Calculated properties

1. Cu(111) with no preadsorbed species, band of the antisymmetric C-H stretch of CH2 bonded to C and S (mixed with the antisymmetric C-H stretch of CH3 bonded to C; one mode per cell) at the reacting site after the step EtSH → SEt* + H* (EtSH dissociates at a bond to H), slab model with a cell area of 0.9 nm²: rev-vdW-DF2 (remark: the product may have lower forms) mean internuclear distance r of the bonds taking part in the stretch 1.102 Å
2. CH3C(C)CH3* on Ir(111): optB88-vdW//rev-vdW-DF2 (remark: the same calculation in rev-vdW-DF2 missed its lab check) E_f (vs. CH4(g), H2(g)) 2.23 eV
3. thermal ALD of NiSi on Ni/Si-terminated NiSi(111) from NiCp(NO), then SiH3CH3, doses: 10 Pa for 2 s then 100 Pa for 10 s, with 5 s purges: a mean-field microkinetic model on optB88-vdW//rev-vdW-DF2 (worse than guessing on published processes) (remark: this model missed its lab check; the model has no sink for the precursor's carbon, so any that stays limits growth; saturation is unsure, as dense layers rebuild the surface; no growth of NiSi, with solid C favoured; that may be false, as this functional puts deposition too far uphill; not yet steady) net Ni atom uptake per ALD cycle at 300 °C 0.00 atoms/nm², net Si atom uptake per ALD cycle at 300 °C 0.00 atoms/nm²
4. the gas-phase dissociative electron attachment e⁻ + GeHFCl2 → GeHCl2 + F⁻: CCSD(T)//ωB97X-D3(BJ) (remark: not checked against measurements) thermochemical threshold at 0 K 2.03 eV